First-principles data

CH3CH2O adsorbed on the (0001) face of ruthenium already covered with 1.9 cyclopentadienyl ligands per square nanometer, simulation cell of 1.59 nm² in the surface plane
functional: RPBE//rev-vdW-DF2
remark: the same calculation in rev-vdW-DF2 missed its lab check on clean surfaces
E_f [CH4(g)/H2O(g)/H2(g) reference]: 2.17 eV

HfO2 in the polar orthorhombic Pca2_1 structure with Al replacing 6.25% and Ti replacing 3.12% of the cations, charge-balanced by vacancies on 1.56% of the O sites, σ = 0, single SQS configuration, Hf29Al2TiO63
functional: DFT-PBEsol
remark: not checked against measurements
a-axis lattice constant: 5.222 angstrom
lattice constant b: 4.986 angstrom
lattice constant c: 5.027 angstrom

isolated Sc⁰–Cs⁰ atom pair, lowest electronic state found, head-on collision, vs. center-of-mass energy
functional: scalar-relativistic Hartree-Fock
remark: not checked against measurements
r_min at 3000 eV: 0.4272 angstrom

Pt(CO)3 + NH3 dissociation channel of the isolated Pt(CO)3(NH3) molecule
functional: ωB97M-V//ωB97X-D3(BJ)
remark: not checked against measurements
bond dissociation energy at 0 K: 0.20 eV

CaCu4In (F-43m, No. 216), r2SCAN-optimized geometry
functional: HSE06 + Boltzmann transport with a constant mean free path
remark: the same calculation in r2SCAN missed its lab check; the mean Hall coefficient's sign depends on the scattering that is assumed
ordinary Hall coefficient R0 in the weak-field limit at 295 K (negative for electron-like carriers): -1.10 ×10⁻¹⁰ m³/C

polar Pca2₁ Hf0.5Zr0.5O2 containing Pb on 3.12% of cation sites together with compensating O-site vacancies on 1.56% of O sites, σ = 0, single SQS configuration, Zr16Hf15PbO63
functional: r²SCAN+rVV10
remark: not checked against measurements
a-axis lattice constant: 5.267 angstrom
lattice constant b: 5.036 angstrom
lattice constant c: 5.081 angstrom

gaseous Si(nBu)F2⁻, singlet, anion of: butyldifluorosilicon
functional: ωB97X-D3(BJ)
energy of zero-point vibrations: 3.465 eV

electron-impact dissociative attachment of CrO2Cl gas forming CrO2 and Cl⁻
functional: PBE0-D3(BJ)//ωB97X-D3(BJ)
remark: not checked against measurements; the double hybrid and the other functionals disagree
Eth (thermochemical, 0 K): 0.01 eV

amorphous InGaZnO4 of low density (4.75 g/cm³), O atom (bonded to 4 Zn; 3.66 Å from the defect) at interstitial H (charge -1; as a hydroxyl; nearest metals Zn at 2.3 Å, Ga at 2.3 Å, In at 2.6 Å, In at 2.8 Å and In at 2.8 Å)
functional: DFT (r2SCAN)
remark: such values missed their lab check; a learned potential made the glass; it may ionize in a larger cell; metals trap two of the electrons, and in HSE06 such forms are almost never as stable as charge +1; includes a lasting rearrangement of the glass
¹⁷O QCC (C_Q): -2.51 MHz
quadrupolar asymmetry: 0.64

an O vacancy with added S near the interface of amorphous HfO2 on amorphous InGa3Zn2O8, 0.7 Å into the amorphous InGa3Zn2O8 from interface 1
functional: HISS
remark: one site in one model; a metastable level in HSE06; the glass itself may hold the carrier; includes a wider rearrangement of the stack; the same calculation in HSE06 missed its lab check
thermodynamic transition level ε(+2/+1) relative to the valence band maximum of amorphous InGa3Zn2O8: 3.64 eV

P21/c monoclinic phase of Hf0.5Zr0.5O2 with Yb dopants at 6.25% of cation sites and charge-neutralizing O vacancies at 1.56% of sites, σ = 0, single SQS configuration, Hf15Zr15Yb2O63
functional: DFT-PBEsol
remark: not checked against measurements
pseudocubic short-axis length: 5.134 angstrom
intermediate pseudocubic lattice parameter: 5.195 angstrom
long-axis lattice parameter of the pseudocubic cell: 5.299 angstrom

atomic Si on the Si-terminated TaSi2(10-12) surface, simulation cell of 1.53 nm² in the surface plane
functional: rev-vdW-DF2
remark: not checked against measurements; the surface itself rearranges
ΔEf per adsorbate at 11.8 nm^-2 vs. SiH4(g) and H2(g), mean: -0.20 eV